{"compound": "BaSrZnAl (11-20) surface", "space_group": "#160", "system": "4.5 Å film", "method": "r2SCAN", "surface energy per unit area [J m⁻²]": 0.57}
{"compound": "Ta₅Al₃", "space_group": "#65", "system": "Ti_Ta defect (site 1 of 3), 1 in 20", "method": "r2SCAN", "electronic density of states near the Fermi level (within about 0.4 eV) [states/eV per atom]": 0.579}
{"compound": "MgAl₂Se₄", "system": "In_Al defect in a sheet, 1 in 8", "method": "HSE06", "remark": "doubtful: it includes the strain energy of another functional's geometry", "substitution energy [eV]": 0.85}
{"compound": "YbPt2B", "space_group": "P6222", "system": "(11-20) surface, 8.9 Å film", "method": "HSE06", "computed band gap [eV]": 0.00}
{"compound": "ScSbO₄ (001) surface", "space_group": "#14", "system": "10.5 Å film", "method": "HSE06", "EA [eV]": 4.04}
{"compound": "Pt3Au2Cu4", "space_group": "C2/m", "system": "neutral Cu-on-Pt antisite (next to 3 Au, 6 Cu and 3 Pt), 36-atom cell, from the pure elements", "method": "r2SCAN", "defect formation energy [eV]": -0.08}
{"compound": "TaRh (001) surface", "space_group": "#10", "system": "11.3 Å film", "method": "r²SCAN+SOC", "electronic density of states near the Fermi level (within about 0.2 eV) [states/eV per atom]": 0.694}
{"compound": "Hf₂TiSe₆", "system": "atomically thin sheet", "method": "r2SCAN", "unit-cell edge length a [Å]": 6.427, "thickness d from the bottommost to the topmost atom [Å]": 3.076}
{"compound": "Mn₂Ge (001) surface", "space_group": "#139", "system": "12.3 Å film", "method": "r2SCAN", "avg. NN distance rNN [Å]": 2.591, "slab thickness between the outermost nuclei [Å]": 10.81, "shortest interatomic distance d_min [Å]": 2.557}
{"compound": "Cd₃SSeTe", "space_group": "#9", "method": "HSE06", "computed widest DOS gap near the Fermi level EF [eV]": 1.550, "computed gap between the highest occupied and lowest unoccupied levels [eV]": 1.550}
{"compound": "Ga₂Al₆P₆BiSb", "space_group": "#8", "method": "SevenNet-l3i5 (machine-learned potential)", "heat of formation [eV per atom]": -0.37}
{"compound": "TiTaNb₂C₃", "space_group": "#160", "method": "PET-OMat-S (machine-learned potential)", "bulk modulus B0 [GPa]": 233}
{"compound": "Ta₂Nb₂C₃", "system": "film with its surfaces parallel to the (11-20) planes, about 8 Å thick (on the ordered crystal's own axes)", "method": "PBEsol", "unit-cell edge length a [Å]": 5.393, "unit cell dimension b [Å]": 10.31, "avg. NN distance rNN [Å]": 2.097, "thickness d from the bottommost to the topmost atom [Å]": 6.274}
{"compound": "La2Pd3Ge5", "space_group": "C2/c", "system": "neutral Ge interstitial, 40-atom cell, from the pure elements", "method": "r2SCAN", "defect formation energy [eV]": 3.17}
{"compound": "BiMnO3", "space_group": "Pnma", "system": "(001) surface, 5.4 Å film", "method": "HSE06", "ionization potential [eV]": 5.25}
{"compound": "Ta₃NbNi₄Si₄", "space_group": "#6", "method": "SevenNet-l3i5 (machine-learned potential)", "heat of formation [eV per atom]": -0.71}